Calculated properties

Calculations on TiNi10B3 (space group #225) with r2SCAN yield an E_form of -0.3 eV per atom. Calculations on Ta4Mn5Al (space group #123) with r2SCAN yield an E_form of -0.1 eV per atom. With r2SCAN+rVV10, we obtain for BiHg4Se2Cl5 (space group P21/c) an E_form of -0.8 eV per atom. Calculations on CsNpCl6 (space group R-3m) with r2SCAN+rVV10 yield an E_form of -2.0 eV per atom. With r2SCAN, we obtain for SrPd4Ga6 (space group #187) an E_form of -0.6 eV per atom. With r2SCAN, we obtain for LaYNi2Ge4 (space group Amm2) an E_form of -0.8 eV per atom. Calculations on Sr2AuIn6 (space group #164) with r2SCAN yield an E_form of -0.5 eV per atom. Calculations on Tl3Pu2SnTe6 (space group #12) with r2SCAN+rVV10 yield an E_form of -0.8 eV per atom.